First-principles data

* Li5Sn2Bi in P4/nmm: r²SCAN volume 20 Å3/atom
* Fe2HfGe in Fm-3m: r2SCAN+rVV10 volume 13 Å3/atom